Calculated properties

Calculations on Tm5PdGe2 [Cmcm, No. 63] with revTPSS yield a density ρ of 9.86 g cm⁻³ and a density of states at the Fermi level of 0.53 per eV per atom.

Calculations on Bi2O3 [R-3] with r²SCAN yield a density ρ of 8.33 g cm⁻³, an E_compound − E_competing phases of 45 meV per atom and a cohesion energy of 3.86 eV per atom. When Bi2O3 (P21/c) is measured, the cohesive energy is 3.61 eV per atom (heats of formation). When Bi2O3 (α (bismite), P21/c) is measured, the density is 9.371 g/cm³ (298 K, X-ray density).

With r²SCAN, we obtain for Rh5Cd2SiB2 [P4/mbm, No. 127] a density ρ of 10.18 g cm⁻³, an E_compound − E_competing phases of -4 meV per atom, a cohesion energy of 5.13 eV per atom and a density of states at the Fermi level of 0.23 per eV per atom.

Calculations on Sr13Bi6O4 [P4mm, No. 99] with r²SCAN yield a density ρ of 5.75 g cm⁻³, an E_compound − E_competing phases of 27 meV per atom and a cohesion energy of 3.90 eV per atom.

Calculations on Pd2PtAl6 [P-3m1] with r²SCAN yield a density ρ of 6.14 g cm⁻³, an E_compound − E_competing phases of 30 meV per atom, a cohesion energy of 4.68 eV per atom and a density of states at the Fermi level of 0.37 per eV per atom.

Calculations on sodium bismuth sulfide [I41/amd, No. 141] with r²SCAN yield a density ρ of 5.24 g cm⁻³ and an E_compound − E_competing phases of 24 meV per atom.

With r2SCAN+rVV10, we obtain for TlCuS [Pnma, No. 62] a density ρ of 7.39 g cm⁻³ and a cohesion energy of 3.47 eV per atom.

With r2SCAN+rVV10, we obtain for RbAl4Sb3Te2 [P-4m2, No. 115] a density ρ of 4.32 g cm⁻³, an E_compound − E_competing phases of 25 meV per atom and a cohesion energy of 3.42 eV per atom.

Calculations on Ba5LaTh25P32 [P2/m] with r²SCAN yield a density ρ of 7.33 g cm⁻³, a cohesion energy of 5.95 eV per atom and a density of states at the Fermi level of 0.417 per eV per atom.

With r²SCAN, we obtain for Ni2RuRe3O11F [Cm, No. 8] a density ρ of 8.59 g cm⁻³, an E_compound − E_competing phases of 87 meV per atom, a cohesion energy of 5.44 eV per atom and a density of states at the Fermi level of 0.12 per eV per atom.

With r²SCAN, we obtain for NiGe64 [R-3m, No. 166] a density ρ of 5.32 g cm⁻³, an E_compound − E_competing phases of 29 meV per atom and a cohesion energy of 3.87 eV per atom.

With r²SCAN, we obtain for Ag2MgGeO4 [I-4, No. 82] a density ρ of 5.69 g cm⁻³, an E_compound − E_competing phases of 44 meV per atom and a cohesion energy of 4.30 eV per atom.

With r2SCAN+rVV10, we obtain for BaLa7As6S2 [Pmmm, No. 47] a density ρ of 5.76 g cm⁻³, an E_compound − E_competing phases of 26 meV per atom, a cohesion energy of 5.51 eV per atom and a density of states at the Fermi level of 0.18 per eV per atom.

Calculations on La2Bi4O8Te [P4/mmm] with r2SCAN+rVV10 yield a density ρ of 7.46 g cm⁻³, an E_compound − E_competing phases of 24 meV per atom and a cohesion energy of 4.98 eV per atom.

Calculations on KCaVO4 [Pnma, No. 62] with r²SCAN yield a density ρ of 3.22 g cm⁻³ and a cohesion energy of 5.56 eV per atom.

With r²SCAN, we obtain for NaLi3Mg6W10N20 [Pmm2] a density ρ of 9.77 g cm⁻³, an E_compound − E_competing phases of 27 meV per atom, a cohesion energy of 5.72 eV per atom and a density of states at the Fermi level of 0.20 per eV per atom.